Si(OH)$_{3}$-SnH$_{3}$ in water (initial state, bond at the dash not yet attacked) was studied in B3LYP-D4/C-PCM, where its interatomic distance r(Si-Sn) for the bond to the departing group equals 2.579 angstrom. A free-standing (100) slab, 0.52 nm thick, of tantalum arsenide (TaAs) in I4$_{1}$md (number of atomic layers: 3, T: 300 K, transport axis: [010]) was studied in PBEsol + non-self-consistent spin-orbit coupling on rescaled r2SCAN geometries (remark: not checked against measurements; very sensitive to the Fermi level), where its ballistic conductance normalised to width equals 1.99 G₀/nm, its area-specific ballistic conductance G$_{bal}$/A equals 0.299 ×10¹⁵ S/m², its ratio of ballistic conductance per cross-sectional area to that of the bulk equals 9.08 and its conductivity relative to bulk at the same constant relaxation time equals 4.19. Ge-Si bond oxidation by H$_{2}$O$_{2}$ + NH$_{3}$ in water (SiGe, cluster model Ge(SiH$_{3}$)(OH)$_{2}$-SiH$_{3}$) (3 additional explicit water molecules, 1 M preassociated etchant, stepwise oxidation) was studied in ωB97M-V/C-PCM//B3LYP-D4 (remark: this method missed its lab check; ωB97M-V's barriers for Ge and SiGe are far above those from measured etch rates), where its Δ‡G at 25 °C (greatest increase from the reactants or any preceding local minimum) equals 66.7 kJ/mol and its log10 of the Eyring rate constant per bond (s⁻¹) at 25 °C and 1 M preassociated etchant equals 1.1. Within r2SCAN+rVV10//rev-vdW-DF2, CHCHCHCHC* dissociation to CCHCHCHC* + H* at the (0001) surface of cobalt (remark: the same calculation in rev-vdW-DF2 missed its lab check) is found to have an intrinsic activation energy of the surface step, from the adsorbed reactant of 0.42 eV.